{"formula": "LuCuO2", "sg": "R-3m, rhombohedral", "xc": "HSE06", "lattice parameter a [Å]": 3.445, "c-axis lattice parameter [Å]": 17.13, "theoretical density [g cm⁻³]": 7.652, "average nearest-neighbor distance [Å]": 1.928, "Cu–neighbour distance averaged over the 2 closest atoms [Å]": 1.824}
{"formula": "SnGe", "sg": "P-6m2, hexagonal", "case": "uniaxial strain ∥ [0001]: +1.5%, transverse dimensions constant", "xc": "HISS", "calculated bandgap energy [eV]": 0.00}
{"formula": "Al3B2P5", "sg": "R3m, rhombohedral", "xc": "LDA", "volume [Å3/atom]": 16.5}
{"formula": "NbWPt2", "sg": "Pmmm", "xc": "r²SCAN", "formation energy per atom [eV per atom]": -0.44}
{"formula": "NiCu3", "sg": "Pmmm, orthorhombic", "xc": "r²SCAN", "electrical resistivity at 300 K [μΩ-cm]": 2.8, "expt.": "Cu0.75Ni0.25 (alloy, Fm-3m): resistivity = 30.6 μΩ cm (polycrystal, 293 K, annealed, nominal composition)"}
{"formula": "AlGa3P2AsSb", "sg": "Pmm2, orthorhombic", "xc": "PET-MAD-S 1.6+D3(BJ) (machine-learned potential)", "Voigt–Reuss–Hill shear modulus [GPa]": 41.16, "modulus of elasticity (Hill average) [GPa]": 103.0, "largest normal-mode wavenumber at the simulation cell's Brillouin-zone center [cm-1]": 405.6, "alloy formation enthalpy from the Pmm2 parent compounds Ga4P2AsSb and Al4P2AsSb [meV atom⁻¹]": -11.08, "Poisson's ratio (Hill)": 0.252, "Vickers hardness (empirical model) [GPa]": 6.214}
{"formula": "YAgCu", "sg": "I4mm", "xc": "LDA", "formation energy per atom [eV per atom]": -0.25}
{"formula": "Mn5Pt", "sg": "Cmmm, orthorhombic", "xc": "PET-OMat-S (machine-learned potential)", "volume [Å3/atom]": 12.9}